At the HSE06-D3(BJ)//r²SCAN+rVV10 level, the reaction Ge-O-H* + GaMe3 → Ge-O-GaMe2* + CH4 (next cycle's ligand exchange; following O-H* + GeCl4 → O-GeCl3* + HCl and then O-GeCl3* + H2O → O-GeCl2(OH)* + HCl and then O-GeCl2(OH)* + H2O → O-GeCl(OH)2* + HCl and then O-GeCl(OH)2* + H2O → O-Ge(OH)3* + HCl; the grafted Ge is bonded to one O of the surface) on α-cristobalite SiO2(101) with 4.9 single silanols per nm² (1.63 nm² cell) (remark: r2SCAN+rVV10 missed its lab check on barriers) shows an activation energy from the adsorbed state of 0.78 eV, a saddle-point energy relative to the reactant asymptote of -0.05 eV, an E(TS) − E(adsorbed products) of 1.51 eV and an effective activation barrier E_eff (maximum height of any state above any preceding state, desorption included) of 0.78 eV.